DFT results

wurtzite ZnO doped with 33.3% Cd on the cation sites, stress-free, one quasi-random Zn32Cd16O48 cell
functional: hybrid DFT (HSE06)
remark: not checked against measurements
a-axis length: 3.371 Å
lattice parameter c: 5.381 Å

amorphous In-Ga-Zn oxide (In:Ga:Zn = 1:1:4), In atom (bonded to 4 O at 2.01 to 2.10 Å), defect-free, quenched sample 1
functional: DFT (r2SCAN)
remark: such values missed their lab check, which had only other elements; a learned potential made the glass
C_Q(¹¹⁵In): -143 MHz
η (EFG): 0.70

amorphous HfO2 with 6.7 OH per nm², F atom (bonded to 2 Hf of the surface) of reacted F2 (split into 2 × F (on Hf)), coverage 0.84 per nm²
functional: r2SCAN on r2SCAN+rVV10 geometries
remark: one small patch, and a learned potential made the glass; other products may be lower
ground-state partial charge on F from Bader analysis: -0.77 e
Bader charge on F in the core-hole state, including the charge of the hole: -0.02 e
increase in the adsorbate's Bader electron population with the core hole (an overestimate of the charge transfer): 0.25

diamond-cubic Ge (space group Fd-3m), interstitial P
functional: r2SCAN with HSE06 band edges
remark: an unsure finite-size correction; a lower state may be missing; a charge may not be stable; this method missed its lab check on levels
zero-phonon energy for electron capture at a centre of charge +1: 0.39 eV
lattice reorganization energy λ (e⁻ capture, initial q = +1): 0.30 eV
average vibrational quantum for electron capture by a centre of charge +1: 18 meV
lower bound to the Huang-Rhys S factor for electron capture at a centre in charge state +1: 16.3
classical electron capture barrier for charge state +1: 0.01 eV

atomic Cl adsorbed on Si-terminated tetragonal MoSi2(112) precovered with 8.1 Cl per nm², 1.24 nm² cell
functional: rev-vdW-DF2
remark: the surface itself rearranges; the layer has a lower arrangement that the search missed; may include a further rebuilding of the surface
nearest surface Si distance from adsorbate Cl: 2.10 Å

diamond cubic Si (space group Fd-3m), Ga at a substitutional site complexed with Zn at a substitutional site (Ga_Si–Zn_Si), in its lowest form at each charge
functional: hybrid DFT (HSE06)
relaxation volume for q = -1, EF at the VBM: 8.3 Å^3
ΔV_rel (q = -1, EF = EC): 11.2 Å^3
linear strain dependence of the formation energy under in-plane biaxial tension on (001), defect charge -1, Fermi level pinned at the valence band edge: -64 meV/%
strain sensitivity of the defect formation energy under [110] uniaxial tensile stress, signed minimum over orientations (q = -1, Fermi level at VBM): -74 meV/%
strain coefficient of the formation energy (tension positive) for uniaxial loading along [110] with free lateral relaxation, most positive over orientations, charge -1, Fermi level at EV: 14 meV/%

isolated In⁰–Os⁰ atom pair, lowest electronic state found, relative to the separate atoms
functional: scalar-relativistic Hartree-Fock
remark: not checked against measurements
pair interaction energy at an interatomic distance of 0.4 Å: 8220.8 eV
pair interaction energy at an interatomic distance of 0.45 Å: 5689.9 eV
pair interaction energy at an interatomic distance of 0.5 Å: 4062.4 eV
pair interaction energy at an interatomic distance of 0.6 Å: 2225.3 eV
pair interaction energy at an interatomic distance of 0.7 Å: 1277.7 eV
pair interaction energy at an interatomic distance of 0.8 Å: 750.3 eV

the reaction Ru(cyclo[CCHCHCHCH])* → Ru* + cyclo[CCHCHCHCH]* on Ru(0001)
functional: RPBE//rev-vdW-DF2
remark: this method puts whole depositions too far uphill
ΔE of reaction with adsorbates at infinite separation: 0.42 eV

gas-phase reaction ZrCl3(NHMe) → ZrCl3 + NHMe
functional: CCSD(T)//PBE0-D3(BJ)
remark: not checked against measurements
bond-breaking enthalpy at 298 K: 395.7 kJ mol⁻¹

bare Co(0001) slab, WF6 adsorbed, 0.84 nm² cell
functional: rev-vdW-DF2//r2SCAN+rVV10
remark: this method missed its lab check on desorption
energy of molecular adsorption, with negative values meaning bound: -0.18 eV

hydroxylated wurtzite ZnO(0001), with 5.6 bridging OH per nm², after replacing 3.7 OH per nm² by Br, 1.08 nm² cell
functional: r2SCAN+rVV10
remark: the polar slab has an unscreened field
mean Bader charge of added Br bonded to 2 Zn: -0.59 e
⟨d(Br–Zn)⟩ for added Br bonded to 2 Zn: 2.564 Å

α-cristobalite SiO2(101) with 4.9 single silanols per nm², Mo atom (in Cl3H2MoN; bonded to N and 3 Cl, and to O of the surface) of the adsorbed product of the step O-MoCl4* + NH3 → O-MoCl3(NH2)* + HCl (earlier: MoCl5 binds at O-H and loses Cl as HCl), coverage 0.61 per nm²
functional: PBEsol ΔSCF on r2SCAN+rVV10 geometries
remark: not checked against measurements; the product may have lower forms; about the mean of a spin-split line; functionals disagree widely; less sure for a transition metal in a compound
core-level Mo 3d5/2 binding-energy shift (relative to Mo bonded to 6 C in gaseous hexacarbonylmolybdenum): 2.81 eV

gas-phase reaction WBr4 → WBr3 + Br
functional: r2SCAN-D4//PBE0-D3(BJ)
bond-breaking enthalpy at 298 K: 330.3 kJ mol⁻¹

amorphous InGaZnO4 (cooled at 270 K/ps), O atom (bonded to 1 Ga and 2 Zn; to 1 In, 1 Ga and 2 Zn without the defect; 2.60 Å from the defect) at an O vacancy holding one H (charge +1; as H on metal; the missing O was bonded to 1 In, 1 Ga and 2 Zn; nearest metals Ga at 1.9 Å, Zn at 2.4 Å, Zn at 2.5 Å, In at 2.8 Å and Ga at 3.3 Å)
functional: DFT (r2SCAN)
remark: not checked against measurements; a learned potential made the glass; without the cell's charged background, about 0.2 eV higher per unit of positive charge; with the core hole its sign may differ
O 1s binding energy shift without final-state effects, relative to the O average in the defect-free film: 0.85 eV
initial-state chemical shift of the O 1s XPS binding energy from the same atom's defect-free value: 0.01 eV

one Mg atom on a free-standing GaSe monolayer missing one Se atom from its upper face
functional: rev-vdW-DF2 on r2SCAN+rVV10 geometries
remark: the same calculation in r2SCAN+rVV10 missed its lab check
binding energy at the most stable site, relative to the free atom (positive = bound): 1.48 eV
energy of the transition state for crossing the sheet, with the free atom as zero: 0.06 eV
ΔE_min (ref. adatom on pristine sheet): -1.29 eV
transition-state energy for passing through the sheet, relative to an adatom on the pristine sheet: 0.25 eV

phosphosilicate glass (PSG) with P:Si = 1:8 (Si32P4O74 model), reaction Si-O + HF → Si-F + H-O of one molecule with one Si-O bond, at one 1.61 Å bond picked as typical, with the attacked Si bonded to 4 O, and the leaving O to 2 Si at an angle of 162° to the bond, before the molecule comes
functional: r2SCAN+rVV10
remark: the glass is a bond-switching model
Bader charge on Si at the site of attack: 3.28 e
Bader charge of the leaving oxygen: -1.64 e

rearranged, initially bare β-Si3N4(0001) with 2.0 N/nm² each replaced by 3 Cl, 1.50 nm² cell
functional: r2SCAN+rVV10
remark: a rebuilt layer, which a real surface needn't reach
surface-modification-induced change in vacuum level relative to the electrostatic potential at the slab center: 0.36 eV

aqueous cleavage of the Ta-O bond of TaO(OH)2-OTaO(OH)2 (a cluster model of Ta2O5) by oxalic acid, 3 further explicit waters, etchant at 1 mol/L
functional: ωB97M-V/C-PCM//B3LYP-D4
remark: this method missed its lab check; includes the metal's uptake of water; the metal may hold too few waters; forms with a further bridge, which can be much lower, were left out
Gibbs free energy of the reactant complex relative to the separated reactants at 25 °C: -84.3 kJ mol⁻¹
Gibbs free energy of the product complex relative to the separated reactants at 25 °C: -117.2 kJ mol⁻¹

polar orthorhombic Hf0.5Zr0.5O2 whose cation sites are 6.25% Al and 3.12% Si, with 1.56% of the O sites vacant to compensate, stress-free, one quasi-random Zr15Hf14Al2SiO63 cell, lowest unconstrained path found for polarization reversal in 32 formula units
functional: DFT (PBEsol)
remark: not checked against measurements; the polar phase is strongly distorted
ferroelectric switching energy barrier: 20.9 meV per formula unit

AlF3/α-AlF3(01-12) with one AlF3 unit added, ligand transfer F* + NbCl5 → Cl* + NbFCl4, which hands Cl to the added Al atom (originally bonded to 5 F), 1.92 nm² cell
functional: RPBE//r2SCAN+rVV10
remark: r2SCAN+rVV10 missed its lab check on barriers; a higher saddle may lie on the way; a lower path may exist; the barrier may be largely the molecule's release from another site
intrinsic barrier from the adsorbed state: 0.76 eV
transition-state energy vs. reactants at infinite separation: 0.53 eV
barrier for the reverse step, starting from the adsorbed products: 0.73 eV
max_(i<j) (Ej − Ei) along the reaction path, including desorption: 0.76 eV

surface reaction CH2(ads) + O(ads) → CH(ads) + OH(ads) on Ir(111)
functional: RPBE//rev-vdW-DF2
Ea relative to separately adsorbed reactants: 1.26 eV

polar orthorhombic (Pca21) ZrO2 with Sr on 3.12% of the cation sites and compensating vacancies on 1.56% of the O sites, (001) film at +2% biaxial strain, one quasi-random Zr31SrO63 cell
functional: r2SCAN+rVV10
effective coordination number of Sr: 6.4
average bond distance of Sr to its bonded neighbors: 2.464 Å
effective coordination number of Zr: 6.5
average bond distance of Zr to its bonded neighbors: 2.153 Å
effective coordination number of O: 3.3
average bond distance of O to its bonded neighbors: 2.155 Å

In-Ga-Zn oxide (amorphous, 4:1:1 metal atomic ratio), O atom (bonded to 2 In and 2 Zn at 2.04 to 2.28 Å), defect-free, quenched sample 1
functional: LAK on r2SCAN geometries
remark: such values missed their lab check; a learned potential made the glass
nuclear quadrupole coupling constant C_Q of ¹⁷O: 1.65 MHz

the gas-phase dissociative ionization e⁻ + B2(OH)4 → B(OH)2⁺ + B(OH)2 + 2 e⁻, parent molecule: tetrahydroxydiboron
functional: B2GP-PLYP-D3(BJ)//ωB97X-D3(BJ)
remark: not checked against measurements
thermodynamic energy threshold E_thr at 0 K: 11.05 eV